compound & space group & case & method & remark & result \\
\hline
InGaN2 & P3m1 & (11-20) surface, 6.7 Å film & DFT (PBEsol) & - & specific surface energy 1.39 J/m2 \\
B2MgSi2 & P21/c, No. 14 & neutral Si on the Mg site, 30-atom simulation cell & DFT (r2SCAN) & - & density of electronic states g(E) within roughly 0.4 eV on either side of the Fermi level 0.258 states/eV per atom \\
Ge4SeSnTe4 & R3m, No. 160 & (11-20) surface plane, 6.3 Å thick & TPSS & - & calculated bandgap energy 0.44 eV \\
Al2In4N5P & Cm, No. 8 & Zn-on-Al substitution (site 2 of 2), site fraction 1/4 & DFT (PBEsol) & - & lattice parameter along the a axis 18.50 angstrom; unit cell dimension b 3.371 angstrom; unit-cell edge length c 5.796 angstrom; average of the 3 shortest interatomic distances from the doping site 2.075 angstrom; relative variation of the volume per atom 0.196 % \\
CoMoGe2 & P21 & (100) surface, 9.6 Å film & DFT (PBE) & - & vacuum work function 4.58 eV \\
ReMoO6 & P4mm & V substituting for Mo, 1 in 4 & DFT (PBEsol) & - & density of electronic states g(E) within roughly 0.4 eV on either side of the Fermi level 0.170 states/eV per atom \\
ilmenite-type ZnSnO3 & R-3 & (0001) surface, 19.1 Å film & DFT (PBEsol) & - & ionization potential 7.02 eV \\
titania & C2221, No. 20 & F-on-O substitution (site 3 of 3), site fraction 1/24 & SevenNet-0 (machine-learned potential) & - & substitutional energy 0.51 eV \\
As2OSr4 & I4/mmm, No. 139 & Ca-on-Sr substitution (10-fold site), site fraction 1/20 & DFT (PBEsol) & doubtful & substitutional energy 0.18 eV \\
CGe4Si5 & I-4m2, No. 119 & Ga-on-Si substitution (site 3 of 3), 10% Ga doping & RPBE & doubtful & density of electronic states g(E) within roughly 0.4 eV on either side of the Fermi level 0.152 states/eV per atom \\
alpha-bismuth(III) telluride & - & 2D sheet, N = 2 layers & DFT (LDA) & - & electron effective mass 0.08 m_e \\
PdAuSn8 & C222 & (010) surface, 11.5 Å film & DFT (r2SCAN) & doubtful: it includes the strain energy of another functional's geometry & specific surface energy 0.41 J/m2 \\
GeBiSbTe4 & R3m & sheet, 2 layers & optB88-vdW & doubtful & ionization potential 5.36 eV \\
MgZnO2 & C2/m & - & DFT (r2SCAN) & - & atomic volume 9.5 Å³ per atom \\
SnSi2S5O & P1 & - & PBE+D3 & doubtful & hole effective mass (harmonic mean over directions) 1.239 m_e \\
MgO6Zn5 & P31m, No. 157 & (10-10) surface plane, 4.9 Å thick & rigid-ion Morse (force field) & - & specific surface energy 1.28 J/m2 \\
Ge3Si2Sn & I-4m2, No. 119 & (100) surface plane, 4.1 Å thick hydrogen-passivated film & DFT (r2SCAN) & - & ionization potential 4.79 eV \\
CoFe4 & I4/m, No. 87 & - & MACE-MPA-0 (machine-learned potential) & - & atomic volume 11.8 Å³ per atom \\
BiFSrTe2 & - & 2D sheet & DFT (PBEsol) & doubtful: the k-mesh, or the interpolation on it, may be too coarse & electron affinity (EA) 4.44 eV \\
monoclinic InGaO3 & C2/m & Zn substituting for Ga, 1 in 6 & DFT (PBE) & - & total magnetization of the cell 1 μ_B; largest on-site spin moment 0.195 μ_B \\
LiSiY & P-62m, No. 189 & (10-10) surface plane, 18.0 Å thick & DFT (PBEsol) & doubtful & density of electronic states g(E) within roughly 0.2 eV on either side of the Fermi level 0.100 states/eV per atom \\
η2-AlCu & - & (100) surface plane, 5.9 Å thick & DFT (PBE) & - & density of electronic states g(E) within roughly 0.2 eV on either side of the Fermi level 0.401 states/eV per atom \\
CMoTi & P3m1, No. 156 & (11-20) surface plane, 4.5 Å thick & DFT (PBE) & - & vacuum work function 3.54 eV \\
Mg7O8Zn & Cmmm, No. 65 & neutral Mg-site vacancy (site 3 of 4), 64-atom simulation cell & DFT (r2SCAN) & - & avg. 1NN radial relaxation around the defect (+ outward, − inward) 0.159 angstrom; largest atomic shift in the host crystal 0.186 angstrom \\